| formula | symmetry | system | functional | result |
|---|---|---|---|---|
| hexagonal WSi | P-6m2, no. 187 | - | G₀W₀@HSE06 with spin-orbit coupling | G₀W₀ margin of the topological class 0.20 eV |
| tetragonal CdSnGe2Te4 | P4/mmm, no. 123 | start: HSE06 | G₀W₀@HSE06 with spin-orbit coupling | G₀W₀ margin of the topological class 0.01 eV; E_inv (G0W0, negative for inverted bands) -1.00 eV; lasting inversion energy from one-shot GW 0.00 eV |